Compound	Space group	System	Functional	Remark	ΔE<sub>f</sub> [eV per atom]	lab value
ordered Cd<sub>0.5</sub>Zn<sub>0.5</sub>SnO<sub>3</sub>	R3, rhombohedral	-	DFT (PBEsol)	-	-1.53	-
magnesium cadmium beryllium selenide (Mg<sub>2</sub>Cd<sub>4</sub>BeSe<sub>7</sub>)	R3m, rhombohedral	-	DFT (PBEsol)	-	-0.73	-
yttrium cobalt silicide (Y<sub>2</sub>Co<sub>3</sub>Si<sub>5</sub>)	C2/c, monoclinic	-	DFT (PBE)	-	-0.78	-
BaCaTi2O6	P4/mmm	-	PW91	-	-3.28	-
tantalum zirconium titanium nitride (TaZrTi<sub>2</sub>N<sub>4</sub>)	C2/m, monoclinic	-	AM05	doubtful: it includes the strain energy of another functional's geometry	-1.62	-
ordered Mg<sub>0.5</sub>Zn<sub>0.5</sub>Se	P3m1, trigonal	-	DFT (PBE)	-	-0.97	-
lutetium bismuth scandium oxide (LuBiSc<sub>2</sub>O<sub>6</sub>)	P4/mmm, tetragonal	-	DFT (PBE)	doubtful: it includes the strain energy of another functional's geometry	-2.47	-
ordered PtS<sub>0.75</sub>Se<sub>1.25</sub>	P3m1, trigonal	P3m1 ordered phase, 12% dissimilar pairs	optB88-vdW	doubtful: it includes the strain energy of another functional's geometry	-0.40	-
ordered Ga<sub>0.5</sub>In<sub>0.5</sub>BAs<sub>2</sub>	P4/mmm, tetragonal	-	DFT (PBEsol)	-	0.74	-
Au-Hg-In-Sn compound Au<sub>2</sub>HgInSn	P-6m2, hexagonal	-	SCAN	doubtful: it includes the strain energy of another functional's geometry	-0.19	-
ordered Zr<sub>0.5</sub>Hf<sub>0.5</sub>O<sub>2</sub>	Pmc2<sub>1</sub>, orthorhombic	-	DFT (PBEsol)	-	-3.40	-
In<sub>2</sub>GaPAs<sub>2</sub>	P3m1, trigonal	-	DFT (PBE)	-	-0.23	-
Mg<sub>2</sub>SiO<sub>4</sub>	P-3m1, trigonal	C2/m symmetry prior to optimization	PBE+D4	doubtful: it includes the strain energy of another functional's geometry	-2.57	Mg2SiO4 (olivine, Pnma): formation enthalpy = -2175.7 kJ/mol, or -3.2214 eV/atom (298.15 K)
Ag-Cu-Ga compound AgCuGa	I4mm, tetragonal	-	PET-OMAD-S (machine-learned potential)	-	-0.03	-
SnO2	P3221	-	SevenNet-0+D3(BJ) (machine-learned potential)	-	-1.42	SnO2 (tetragonal, P42/mnm): formation enthalpy = -580.7 kJ/mol, or -2.006 eV/atom (298 K)
ordered Ga<sub>0.6</sub>Al<sub>0.4</sub>Sb	R3m, rhombohedral	-	r2SCAN meta-GGA	-	-0.25	-